Simulation summary

Q: What does DD-PBE0 on HSE06 geometries give for Zn_Si–O_i in Si (charge -1, spin 1/2, about Cs symmetry, nucleus: Si with 4 Si at 2.36 to 2.37 Å, 5.56 Å from the atom with the most spin) (remark: the isotropic part lacks core polarization)?
A: The Si-29 contact hyperfine constant is -37.8 MHz and the b(²⁹Si) (A∥ = a + 2b) is -5.64 MHz.

Q: What does HSE give for Mg_Si–V_C in 4H-SiC (4H polytype, charge +1, spin 1/2, on the hexagonal site of Si and the quasi-cubic site of C, about C1 symmetry, nucleus: Si with 4 C at 1.85 to 1.89 Å, 1.85 Å from the atom with the most spin, mean of 2 alike) (remark: the isotropic part lacks core polarization)?
A: The Si-29 contact hyperfine constant is 27.3 MHz and the b(²⁹Si) (A∥ = a + 2b) is -1.10 MHz.

Q: What does DD-PBE0 on HSE06 geometries give for B_Si–P_Si in beta-Si3N4 (charge -1, spin 1/2, about C1 symmetry, nucleus: Si with 4 N at 1.75 to 1.79 Å, 2.52 Å from the atom with the most spin) (remark: this charge is never the stable one; the isotropic part lacks core polarization)?
A: The Si-29 contact hyperfine constant is -2.63 MHz and the b(²⁹Si) (A∥ = a + 2b) is -10.6 MHz.